Computed values

Calculations on Si(100)-(2×1) with one Cl on each dimer atom and adsorbed TaCl5 (adsorbed as the whole molecule, 0.85 per square nanometre) with r2SCAN+rVV10 yield a deformation energy of the substrate of 0.03 eV, a distortion energy of the adsorbate, E_dist,ads of 0.12 eV, an adsorbate-surface interaction energy E_int at the adsorbed geometry of -0.54 eV, a nonlocal vdW term of the adsorption energy of -0.36 eV, a ΔZPVE upon adsorption of 0.01 eV and a maximum adsorbate vibrational wavenumber (harmonic approximation) of 426 cm^-1. Calculations on GaEt3 adsorbed on bare α-quartz SiO2(0001), closed by siloxane bridges (coverage 0.70 per nm², intact) with r2SCAN+rVV10 yield a deformation energy of the substrate of 0.01 eV, a distortion energy of the adsorbate, E_dist,ads of 0.02 eV, an adsorbate-surface interaction energy E_int at the adsorbed geometry of -0.67 eV and a nonlocal vdW term of the adsorption energy of -0.44 eV. With r2SCAN+rVV10, we obtain for SiMe3(NEt2) adsorbed on amorphous Al2O3 with 7.2 OH per nm² (adsorbed as the whole molecule, 0.90 per square nanometre) (remark: one small patch, and a learned potential made the glass; the surface is metastable, as it has a lower form) a deformation energy of the substrate of 0.13 eV, a distortion energy of the adsorbate, E_dist,ads of 0.14 eV, an adsorbate-surface interaction energy E_int at the adsorbed geometry of -1.36 eV and a nonlocal vdW term of the adsorption energy of -0.52 eV. Calculations on H2 on amorphous HfO2 with 6.7 OH/nm² (adsorbed as the whole molecule, 0.84 per square nanometre) with r2SCAN+rVV10 (remark: one small patch, and a learned potential made the glass) yield a deformation energy of the substrate of 0.00 eV, a distortion energy of the adsorbate, E_dist,ads of 0.00 eV, an adsorbate-surface interaction energy E_int at the adsorbed geometry of -0.13 eV, a nonlocal vdW term of the adsorption energy of -0.06 eV, a ΔZPVE upon adsorption of 0.07 eV and a maximum adsorbate vibrational wavenumber (harmonic approximation) of 4328 cm^-1.